First-principles data

[vdW-DF-cx] ordered In0.5Ga0.5Bi(0 0 1) (P-4m2), film thickness 9.6 Å (remark: doubtful): density of states within about 0.2 eV of the Fermi energy = 0.332 states/eV per atom
[DFT-PBE] ordered Ge0.4Si0.6 (C2/m), substitutional Sb on the Ge site (Sb(Ge)) (next to 4 Ge), substituted fraction x = 1/12: calculated width of the largest electronic gap close to EF = 0.396 eV, calculated HOMO-LUMO gap = 0.000 eV
[DFT-PBEsol] AgAu (P4/mmm): density of states within about 0.4 eV of the Fermi energy = 0.262 states/eV per atom, arithmetic mean of the Voigt and Reuss shear moduli = 35.02 GPa, VRH Young's modulus = 97.35 GPa, alloy formation energy referenced to the Fm-3m phases of gold and silver = -62.97 meV atom⁻¹
[DFT-PBE] intermetallic Be4CuZn (F-43m), neutral vacant Cu site (Va(Cu)), 48 atoms/cell: density of states within about 0.4 eV of the Fermi energy = 0.159 states/eV per atom
[DFT-PBEsol] Ag4I3Br (Pm-3m): vt (polycrystal) = 1.371 km/s, Debye characteristic temperature from elastic data = 155.7 K
[DFT-PBE] ordered Ta0.5Nb0.5, film, in (010) orientation,, parent-cubic {110} orientation, thickness of about 14 Å, with replacement of the outermost niobium by titanium: vacuum work function = 4.62 eV
[r2SCAN+rVV10] Nb2CO2Se (P21), neutral vacant Nb site (Va(Nb)) (next to 1 C and 3 O), 24-atom simulation cell, with respect to the elemental phases (remark: doubtful: it includes the strain energy of another functional's geometry): E_form = 5.06 eV
[DFT-HSE06] ordered Ge0.25Si0.75(11-20) (P3m1), H-passivated thin film, t = 7.7 Å: calculated E_gap = 2.37 eV
[DFT-r2SCAN] ZnSiN2 (R3m), neutral vacant Zn site (Va(Zn)), 28 atoms/cell: calculated width of the largest electronic gap close to EF = 0.917 eV, calculated HOMO-LUMO gap = 0.221 eV
[PBE0@PBE] Si2N2O (Cmc21), (010) surface, 11.0 Å film: VBM depth below vacuum = 7.92 eV
[DFT (LDA)] NbWO4 (niobium tungsten oxide) (Cmmm), (0 1 0) surface plane, film thickness 7.0 Å (remark: doubtful: it includes the strain energy of another functional's geometry): surface energy per unit area = 1.46 J/m²
[DFT-HSE06] HfSnSe4 (hafnium tin selenide) (Pc) (remark: doubtful: the step to a band edge, which was taken from another method's bands, may not hold here): calculated E_gap = 0.00 eV
[DFT-PBEsol] intermetallic TiNbAl4(0 1 0) (Amm2), film thickness 5.9 Å: vacuum work function = 4.29 eV
[DFT-PBEsol] eta-Sn4Au(0 0 1) (Ccce), film thickness 9.8 Å: vacuum work function = 4.38 eV
[DFT (LDA)] GeSi2N4 (Pm), neutral vacant N site (Va(N)) (site 2 of 8), 28 atoms/cell: average outward breathing displacement of the defect's nearest neighbours = -0.105 Å, greatest distance moved by any host atom = 0.290 Å
[DFT-PBEsol] InGa2Al3Sb6 (indium gallium aluminum antimonide) (Cm): average volume per atom = 29.9 Å³/atom